{"formula": "V atom occupying an W site in amorphous Ru46W28N26", "case": "averaged over sites", "xc": "PBEsol on r2SCAN geometries", "remark": "not checked against measurements; a learned potential made the glass; only 2 sites gave a value; sites were chosen for an easy hop of the host's atom", "binding energy to a neighbouring W vacancy (positive if they attract) [eV]": -0.05, "barrier to hop into a neighbouring W vacancy [eV]": 0.75, "activation energy of the vacancy hop relative to W's own (barrier difference less binding) [eV]": -0.50}